Computed values

The reaction O-H* + O-B(OH)2* → (O)2B(OH)* + H2O (condensation; following O-H* + BCl3 → O-BCl2* + HCl and then O-BCl2* + H2O → O-BCl(OH)* + HCl and then O-BCl(OH)* + H2O → O-B(OH)2* + HCl; the grafted B is bonded to one O of the surface) on non-crystalline SiO2 with 4.1 surface OH per nm² (surface supercell of 1.45 nm²) was studied in ωB97M-V//r2SCAN+rVV10 (remark: not checked against measurements; one patch of a glass that a learned potential made), where its activation barrier equals 0.85 eV and its reverse barrier (from the adsorbed products) equals 0.98 eV.
Within rev-vdW-DF2//r2SCAN+rVV10, the etch step (*Si)(*SiH)2Si• + C2F6(g) → (*Si)(*SiH)2SiF + CF3(CF2)(g) (the dangling bond taking F from C2F6) on Si(110) with a monolayer of H (one on each outermost Si atom) (in-plane cell area of 1.25 nm²) (remark: not checked against measurements) is found to have an adsorption energy before reaction (negative if bound) of -0.17 eV, a reaction energy (from the separated reactants to the separated products) of -0.42 eV, a reaction energy (from the separated reactants to the adsorbed products, before desorption) of -0.64 eV and a desorption energy of the gaseous product of 0.22 eV.
A Zn atom (bonded to 3 O and 1 H; to 3 O without the defect; 1.64 Å from the defect) at interstitial H (charge -1; as H on metal; nearest metals Zn at 1.6 Å, Zn at 1.6 Å, Ga at 2.7 Å, Ga at 3.0 Å and Ga at 3.4 Å) in amorphous Ga-Zn-O with Ga:Zn = 1:1 was studied in r2SCAN (remark: not checked against measurements; a learned potential made the glass; usually not the lowest form at this charge; includes a lasting rearrangement of the glass; without the cell's charged background, about 0.2 eV higher per unit of positive charge; with the core hole its sign may differ), where its initial-state Zn 1s binding-energy shift (relative to its element's mean in the defect-free film) equals 0.64 eV and its initial-state Zn 1s binding-energy shift (relative to the same atom without the defect) equals -0.13 eV.
Within PBEsol on HSE06 geometries, Al on Y's site next to Al on Y's site in cubic Y2O3 in Ia-3 (charge -1, spin 1/2, on the Y site with 6 O at a mean 2.28 Å and the Y site with 6 O at a mean 2.28 Å, about C1 symmetry, nucleus: Al with 4 O at 1.81 to 1.89 Å, part of the defect, 6.27 Å from the atom with the most spin) (remark: the isotropic part lacks core polarization) is found to have an isotropic ²⁷Al hyperfine coupling a of 1.52 MHz and an axial ²⁷Al hyperfine coupling b (A∥ = a + 2b) of 0.05 MHz.
Within HISS, N substituting for O near the interface of Al2O3 on Al0.25Ga0.75N(0001) (Ga-face (0001) Al0.25Ga0.75N/a-Al2O3 interface 1, site 2.8 Å into the Al2O3, bonded to 4 Al) (remark: one site in one model; shallow levels aren't counted; includes a wider rearrangement of the stack; a more oxidized form may be more stable; its depth differs with its charge) is found to have a stable charge with the Fermi level at the VBM of Al0.25Ga0.75N of 3 e and a stable charge with the Fermi level at the CBM of Al0.25Ga0.75N of -1 e.
Within harmonic transition-state theory on RPBE//rev-vdW-DF2, SiF* + H* → HF* + Si* on the mixed cobalt–silicon-terminated (110) surface of CoSi2 is found to have a log10 of the forward rate constant in s⁻¹ (200 °C, per site at unit coverages) of -10.6, a log10 of the forward rate constant in s⁻¹ (300 °C, per site at unit coverages) of -6.4, a log10 of the forward rate constant in s⁻¹ (400 °C, per site at unit coverages) of -3.5 and a log10 of the backward rate constant in s⁻¹ (300 °C, per site at unit coverages) of 6.9.
The Sn_Ba defect in rhombohedral BTO was studied in r2SCAN with HSE06 band edges, where its zero phonon line (electron capture at charge +2) equals 2.19 eV, its relaxation energy (electron capture at charge +2) equals 1.38 eV, its mean phonon energy (electron capture at charge +2) equals 48 meV, its classical barrier to nonradiative capture (electron capture at charge +2) equals 0.12 eV and its emission width at 300 K (electron capture at charge +2) equals 0.71 eV.
An O atom (bonded to 1 Ga and 2 Zn; 3.78 Å from the defect) at an O vacancy with one H 2.8 Å away (charge -1; as H on metal; the missing O was bonded to 3 Ga; the metals nearest to the vacant site are Ga at 1.5 Å, Ga at 1.6 Å, Ga at 2.3 Å, Ga at 2.9 Å and Ga at 3.1 Å) in amorphous Ga-Zn-O with Ga:Zn = 5:1 was studied in HSE06 on r2SCAN geometries (remark: such values missed their lab check; a learned potential made the glass; metals trap two of the electrons), where its quadrupole coupling C_Q of ¹⁷O equals 5.18 MHz.
Within HISS, substitutional F at the O site in a-InGaZnO with In:Ga:Zn = 2:1:2 (mean across sites) (remark: a learned potential made the glass; not checked against measurements; some sites trap no further electrons; some of its traps are shallow in r2SCAN, and may ionise in a larger cell) is found to have a transition level below conduction band (+1/-1) of -0.74 eV.
An S atom (bonded to 2 O, and to O of the surface) of intact adsorbed SO2 on non-crystalline HfO2 carrying 6.7 OH per nm² of surface (adsorption density 0.84 nm⁻²) was studied in r2SCAN+rVV10 (remark: one small patch, and a learned potential made the glass), where its shortest bond length S-O equals 1.47 Å, its longest bond length S-O equals 1.53 Å, its bond length S-O (to the surface) equals 1.68 Å and its height above the adsorbate-free surface's top heavy atom equals -0.9 Å.
thermal (non-plasma) ALD of MoSi2 on the Mo/Si-terminated tetragonal MoSi2(110) surface, Mo(C6H6)2 first, then Si3H8 (doses: 10 Pa for 2 s then 100 Pa for 10 s, with 5 s purges) was studied in a mean-field microkinetic model on optB88-vdW//rev-vdW-DF2 (worse than guessing on published processes) (remark: this model missed its lab check; the model has no sink for the precursor's carbon, so any that stays limits growth; no growth of MoSi2, with solid C favoured; that may be false, as this functional puts deposition too far uphill), where its net Mo growth per cycle (400 °C) equals 0.00 atoms/nm² and its net Si growth per cycle (400 °C) equals 0.00 atoms/nm².
Within HSE06 on r2SCAN+rVV10 geometries, (Ge,Ce)-codoped Hf0.5Zr0.5O2 in the non-polar Pbcn phase, with Ge on 3.12% and Ce on 3.12% of cation sites (zero stress, one Hf15Zr15GeCeO64 special quasirandom structure (SQS)) (remark: not checked against measurements) is found to have a highest filled level relative to the polar Pca21 phase's (aligned at the anions) of -0.32 eV and a lowest empty level relative to the polar Pca21 phase's (aligned at the anions) of 0.00 eV.
a single Sn adatom at a triangular-microfacet step edge (B step) on the (111) face of Cu was studied in transition-state theory on PBEsol with r2SCAN+rVV10's prefactor (remark: the same calculation in r2SCAN+rVV10 missed its lab check on barriers; the prefactor is assumed, and may be tenfold off; only a scale, as the barrier is under 3 kT), where its rate per path of descending the step by exchange (250 °C) equals 1.3e+11 s⁻¹ and its rate per path of descending the step by exchange (400 °C) equals 2.1e+11 s⁻¹.
Within LAK on r2SCAN geometries, InSb (F-43m) with Be on 3.12% of the In sites (4.5×10²⁰ cm⁻³) (periodic array of neutral dopants, at the undoped r2SCAN+rVV10 lattice, no spin-orbit coupling) (remark: not checked against measurements) is found to have a Fermi level below the valence band edge (undoped host with as many holes in jellium) of 0.198 eV.
the reactant complex of the gas-phase abstraction Al(C2H5)3 + CF3 → Al(C2H4)(C2H5)2 + CHF3 (doublet) was studied in ωB97X-D3(BJ), where its C-H distance (bond that the reaction breaks) equals 1.10 Å, its C-H Mayer bond order (bond that the reaction breaks) equals 0.97, its C-H distance (bond that the reaction forms) equals 2.89 Å and its C-H Mayer bond order (bond that the reaction forms) equals 0.00.
An ordered monolayer of the phosphonic acid C12H27O3P (R-PO(OH)2 → RPO3H* + ½ H2, R = dodecyl) on clean ZrN(100) surface (areal density 4.77 nm⁻², 1-molecule supercell) was studied in rev-vdW-DF2 (remark: this kind of calculation missed its lab check; such changes were mostly too negative), where its change in work function on coating equals 0.18 eV.
Within r2SCAN ΔSCF on r2SCAN+rVV10 geometries, an O atom (in C4H10AlO4; bonded to H and O; accepting an H bond from O, donating an H bond to O) of the adsorbed product of the step O-AlMe(OiPr)* + O3 → O-AlMe(OCMe2-OOOH)* (earlier: AlMe2(OiPr) monomer binds at O-H and loses Me as CH4) on hydroxyl-covered (0001) face of alpha-Al2O3 bearing 15.3 bridged OH groups per square nanometre (adsorption density 0.73 nm⁻²) (remark: its lab check passed, but had no case like this; the product may have lower forms; less sure, as electrons probably drifted into a level that the hole pulls down) is found to have a core-level O 1s binding energy (from the vacuum level of the adsorbate-free surface, calibrated to one measured line) of 537.48 eV, a core-level O 1s binding-energy shift (relative to the substrate's own line) of 3.24 eV and a final-state (screening) part of the O 1s shift (relative to the substrate's own line) of 0.38 eV.
Ce_Mg-doped MgZnO2 (Pmc2_1, 3.12% of Mg sites, 6.6×10^20 cm^-3) (ordered alloy supercell, periodic charge-neutral doping, pristine r2SCAN lattice constants, SOC not included) was studied in LAK on r2SCAN geometries (remark: not checked against measurements), where its shift on doping of the lowest level into which the valence band edge splits (majority spin) equals -0.038 eV, its spectral weight of the lowest level into which the valence band edge splits (majority spin) equals 31 %, its shift on doping of the second-lowest level into which the valence band edge splits (majority spin) equals 0.006 eV and its spectral weight of the second-lowest level into which the valence band edge splits (majority spin) equals 58 %.
Within HSE06//r2SCAN+rVV10, the reaction HCl(g) → HCl(surface, split or whole) on (2×1) Ge(100) with H on every dimer atom, one each, plus 4.7 adsorbed HCl per nm² (cell area 1.28 nm²) (remark: r2SCAN+rVV10 missed its lab check on metals; a rebuilt layer, which a real surface needn't reach) is found to have a mean reaction energy (from zero up to this coverage) of -0.26 eV and a mean reaction energy (from 3.1 per nm² up to this coverage) of -0.21 eV.
Within HSE06, the Zn_In defect in bixbyite indium(III) oxide in Ia-3 (In site, CN = 6 (O), d_avg = 2.19 Å, M = 1 μB (q = 0), 0 μB (q = -1), metastable at q = 0) (remark: the same atoms are lower as another defect; such values missed their lab check) is found to have an emission width at 0 K (electron capture at charge 0) of 0.55 eV.
The (V_Ga–Te_As) defect complex in ZB gallium(III) arsenide (overall spin moment 2 μB when the defect charge is 0, 1 μB when it is -1) was studied in DD-r2SCAN (remark: from an extrapolated curve; such values missed their lab check), where its relaxation energy (charge 0, from the geometry of charge -1) equals 0.11 eV and its Huang Rhys factor (charge 0, from the geometry of charge -1) equals 11.
The (Ti_Al–Be_Al) defect complex in wurtzite aluminum nitride in P6_3mc (ground-state configuration in each charge state) was studied in HSE06 (remark: not checked against measurements), where its change in formation energy at a hydrostatic volume change of -1.5% (charge +1, Fermi level at the valence band top) equals 16 meV, its change in formation energy at a hydrostatic volume change of +1.5% (charge +1, Fermi level at the valence band top) equals -21 meV, its change in formation energy at -2% biaxial strain in the (001) plane (charge +1, Fermi level at the valence band top) equals -155 meV, its change in formation energy at +2% biaxial strain in the (001) plane (charge +1, Fermi level at the valence band top) equals 129 meV, its change in formation energy at -1% strain under uniaxial stress along [100] in the most favourable orientation (charge +1, Fermi level at the valence band top) equals -32 meV and its change in formation energy at +1% strain under uniaxial stress along [100] in the most favourable orientation (charge +1, Fermi level at the valence band top) equals 26 meV.
Within PBEsol, perovskite SrTiO3:Na,Nb (2 Na_Sr + 2 Nb_Ti per 8 f.u.) (single stress-free SQS, space group P1, pseudocubic axes a ≤ b ≤ c, single-domain response at 0 K and constant strain) (remark: the same calculation in r2SCAN+rVV10 missed its lab check; functionals give different space groups; seems to include a switch that may be irreversible; the cell is polar, so this may be a frozen ferroelectric's response; omits the quantum motion that keeps real SrTiO3 non-polar) is found to have a permittivity between fields of ±1 MV/cm (along a) of 240, a polarization induced by 1 MV/cm (along a, in the stiffer sense) of 11.96 μC/cm², an energy density stored at 1 MV/cm (along a, in the stiffer sense) of 4.88 J/cm³, a polarization induced by 1 MV/cm (along a, in the softer sense) of 30.43 μC/cm² and an energy density stored at 1 MV/cm (along a, in the softer sense) of 9.55 J/cm³.
Within r2SCAN, an O atom (neighbours Ga at 1.84 Å (which has 4 O), Ga at 1.85 Å (4 O), In at 2.17 Å (3 O); 2.86 Å from the defect) at an O vacancy holding one H (charge 0; as H on metal; the missing O was bonded to 4 In; nearest metals In at 2.2 Å, In at 2.3 Å, In at 2.6 Å, In at 2.7 Å and Ga at 3.6 Å) in InGaZnO4 (amorphous, low density, 5.53 g/cm³) (remark: not checked against measurements; a learned potential made the glass; this form is never the stable one in HSE06) is found to have an isotropic ¹⁷O hyperfine coupling of -109 MHz, a principal ¹⁷O hyperfine value (smallest in size) of -98.0 MHz, a principal ¹⁷O hyperfine value (middle in size) of -98.0 MHz and a principal ¹⁷O hyperfine value (largest in size) of -132 MHz.